Calculated properties

crystal	symmetry	system	theory	remark	result
NiSe2	-	sheet	HSE06	-	calculated widest band gap in the vicinity of the Fermi level 0.513 eV; calculated highest occupied to lowest unoccupied eigenvalue gap 0.513 eV
Y3Sc2In3N8	C2/m	neutral Y vacancy (site 1 of 2), 32-atom cell	DD-PBE0	doubtful: the moment doesn't fit the electron count, so bands are partly filled on this k-mesh	calculated widest band gap in the vicinity of the Fermi level 1.605 eV; calculated highest occupied to lowest unoccupied eigenvalue gap 0.000 eV; net spin magnetic moment per cell 2 Bohr magnetons; maximum local spin moment 0.495 Bohr magnetons
MgCu2GeTe4	I-42m	-	vdW-DF2	-	calculated widest band gap in the vicinity of the Fermi level 0.971 eV; calculated highest occupied to lowest unoccupied eigenvalue gap 0.000 eV
SnClBr	Pnma	Cl_i^0, supercell of 24 atoms	TASK	doubtful	calculated widest band gap in the vicinity of the Fermi level 2.000 eV
K6CuSi2O8	P-1	-	HSE06	-	calculated widest band gap in the vicinity of the Fermi level 3.574 eV; calculated highest occupied to lowest unoccupied eigenvalue gap 3.574 eV; maximum local spin moment 0.682 Bohr magnetons
BaRh4O8	R-3m	S substituting for O (site 1 of 2), 1 in 16	HSE06	-	calculated widest band gap in the vicinity of the Fermi level 1.993 eV; calculated highest occupied to lowest unoccupied eigenvalue gap 0.124 eV
chalcopyrite-type CuPN2	-	Pd_Cu, 1/16 substitution	PBEsol	doubtful	calculated widest band gap in the vicinity of the Fermi level 1.414 eV
BaCaZnS3	Cmcm	V_S^0 (5-fold site), supercell of 36 atoms	r²SCAN	-	calculated widest band gap in the vicinity of the Fermi level 1.524 eV; calculated highest occupied to lowest unoccupied eigenvalue gap 1.524 eV